r²SCAN gives the neutral point defect Va_N in Nb₂ThN₄ [Cmcm] (N-rich growth conditions) a formation energy of 2.8 eV. r²SCAN predicts that the neutral point defect Va_N in Al₂Ti₅CN₂ [R3̄m] (N-rich growth conditions) has a formation energy of 3.9 eV. r²SCAN gives a neutral Cd vacancy in CsCdAuS2 [Cmme] (Cd-rich) a formation energy of 3.1 eV. r2SCAN+rVV10 gives the neutral point defect Va_I in Hg₄AuI₂ [I4/mmm] (I-rich growth conditions) a formation energy of 1.5 eV.